Computed values

Tm3Fe2Ge3 (space group Cmcm, No. 63)
functional: r²SCAN, with independent particles
extinction coefficient k of the film at 365 nm: 2.11
thin-film refractive index (n) at λ = 365 nm: 2.54

Mn5Fe5Si6 (space group Amm2, No. 38)
functional: r²SCAN, with independent particles
extinction coefficient k of the film at 365 nm: 2.25
thin-film refractive index (n) at λ = 365 nm: 2.34

Zr2TlC (space group P63/mmc)
functional: r²SCAN, with independent particles
extinction coefficient k of the film at 365 nm: 2.12
thin-film refractive index (n) at λ = 365 nm: 2.57

Ca3In (space group P6_3/m, No. 176)
functional: r²SCAN, with independent particles
extinction coefficient k of the film at 365 nm: 1.86
thin-film refractive index (n) at λ = 365 nm: 1.19

Pd5AlSb (space group P4/mmm, No. 123)
functional: r²SCAN, with independent particles
extinction coefficient k of the film at 365 nm: 2.63
thin-film refractive index (n) at λ = 365 nm: 1.60

Ti3Mn (space group Immm)
functional: r²SCAN, with independent particles
extinction coefficient k of the film at 365 nm: 3.43
thin-film refractive index (n) at λ = 365 nm: 2.93

beta-CrAsO4
functional: r²SCAN with the gap of HSE06, with independent particles
extinction coefficient k of the film at 365 nm: 0.00
thin-film refractive index (n) at λ = 365 nm: 2.05

Al2Ti7O15 (space group C2/m, No. 12)
functional: r²SCAN, with independent particles
extinction coefficient k of the film at 365 nm: 0.15
thin-film refractive index (n) at λ = 365 nm: 2.41

CaHf(BO3)2 (space group R-3, No. 148)
functional: r²SCAN with the gap of HSE06, with independent particles
extinction coefficient k of the film at 365 nm: 0.00
thin-film refractive index (n) at λ = 365 nm: 1.81

pyrite-type PbO2
functional: r²SCAN, with independent particles
extinction coefficient k of the film at 365 nm: 0.67
thin-film refractive index (n) at λ = 365 nm: 2.74

LiSc4GeTe4 (space group I4/m)
functional: r²SCAN+rVV10, with independent particles
extinction coefficient k of the film at 365 nm: 1.70
thin-film refractive index (n) at λ = 365 nm: 2.78

Hf2Se (space group P6_3/mmc, No. 194)
functional: r²SCAN, with independent particles
extinction coefficient k of the film at 365 nm: 1.88
thin-film refractive index (n) at λ = 365 nm: 3.01